Computed values

When VTi₂C₃ in Immm is calculated with anisotropic Eliashberg theory in r2SCAN, the anisotropic Eliashberg Tc (r2SCAN, with any spin-orbit correction) is 4.9 K.

When Nb₃Se₂ in I4/mmm is calculated with anisotropic Eliashberg theory in r2SCAN, the anisotropic Eliashberg Tc (r2SCAN, with any spin-orbit correction) is 0.4 K.

We ran anisotropic Eliashberg theory in r2SCAN on Ti5CN4 in R-3m and found that its anisotropic Eliashberg Tc (r2SCAN, with any spin-orbit correction) is 8.4 K.

We ran anisotropic Eliashberg theory in r2SCAN on InRuSc₂ in P4/mmm and found that its anisotropic Eliashberg Tc (r2SCAN, with any spin-orbit correction) is 0.0 K.

When Tb3P2S in Immm is calculated with anisotropic Eliashberg theory in r2SCAN, the anisotropic Eliashberg Tc (r2SCAN, with any spin-orbit correction) is 0.0 K.

We ran anisotropic Eliashberg theory in r2SCAN on La3NiGa10 in Immm (spin-orbit: if heavy) and found that its anisotropic Eliashberg Tc (r2SCAN, with any spin-orbit correction) is 0.0 K.

When Nb3B4 in Immm is calculated with anisotropic Eliashberg theory in r2SCAN, the anisotropic Eliashberg Tc (r2SCAN, with any spin-orbit correction) is 0.3 K.

When Zr₃YN₄ in Pm3̄m is calculated with anisotropic Eliashberg theory in r2SCAN, the anisotropic Eliashberg Tc (r2SCAN, with any spin-orbit correction) is 9.3 K.

When ZrSc₄N₅ in I4/mmm is calculated with anisotropic Eliashberg theory in r2SCAN, the anisotropic Eliashberg Tc (r2SCAN, with any spin-orbit correction) is 2.0 K.

We ran anisotropic Eliashberg theory in r2SCAN on Cu₄SrP₃ in P4/mmm and found that its anisotropic Eliashberg Tc (r2SCAN, with any spin-orbit correction) is 0.0 K.

We ran anisotropic Eliashberg theory in r2SCAN on Sc₂O in I4₁/amd and found that its anisotropic Eliashberg Tc (r2SCAN, with any spin-orbit correction) is 0.0 K.

When Sc₄GeS₃ in R3̄m (spin-orbit: if heavy) is calculated with anisotropic Eliashberg theory in r2SCAN, the anisotropic Eliashberg Tc (r2SCAN, with any spin-orbit correction) is 2.4 K.

When Ag₈Na₃Rb in R3m is calculated with anisotropic Eliashberg theory in r2SCAN, the anisotropic Eliashberg Tc (r2SCAN, with any spin-orbit correction) is 0.0 K.

We ran anisotropic Eliashberg theory in r2SCAN on Ca3LaIn4 in R-3m and found that its anisotropic Eliashberg Tc (r2SCAN, with any spin-orbit correction) is 0.7 K.

When CdTi₃C₂ MAX phase is calculated with anisotropic Eliashberg theory in r2SCAN, the anisotropic Eliashberg Tc (r2SCAN, with any spin-orbit correction) is 0.0 K.

When Sc3AlC4 in Immm is calculated with anisotropic Eliashberg theory in r2SCAN, the anisotropic Eliashberg Tc (r2SCAN, with any spin-orbit correction) is 0.0 K.

When Sc3InN2 in P63/mmc is calculated with anisotropic Eliashberg theory in r2SCAN, the anisotropic Eliashberg Tc (r2SCAN, with any spin-orbit correction) is 0.1 K.

We ran anisotropic Eliashberg theory in r2SCAN on L21 AlTiCu₂ and found that its anisotropic Eliashberg Tc (r2SCAN, with any spin-orbit correction) is 0.0 K.

We ran anisotropic Eliashberg theory in r2SCAN on InTc in I4/mmm and found that its anisotropic Eliashberg Tc (r2SCAN, with any spin-orbit correction) is 0.0 K.

We ran anisotropic Eliashberg theory in r2SCAN on Rh₆La₂B in Fm3̄m and found that its anisotropic Eliashberg Tc (r2SCAN, with any spin-orbit correction) is 0.3 K.

We ran anisotropic Eliashberg theory in r2SCAN on Mo₂PrSi₂C in P4/mmm and found that its anisotropic Eliashberg Tc (r2SCAN, with any spin-orbit correction) is 9.2 K.

We ran anisotropic Eliashberg theory in r2SCAN on Nb₂BaNaO₆ in P4/mmm and found that its anisotropic Eliashberg Tc (r2SCAN, with any spin-orbit correction) is 0.0 K.

When NiScGe in Pnma is calculated with anisotropic Eliashberg theory in r2SCAN, the anisotropic Eliashberg Tc (r2SCAN, with any spin-orbit correction) is 0.2 K.

We ran anisotropic Eliashberg theory in r2SCAN on NiAs-type TiAs and found that its anisotropic Eliashberg Tc (r2SCAN, with any spin-orbit correction) is 0.2 K.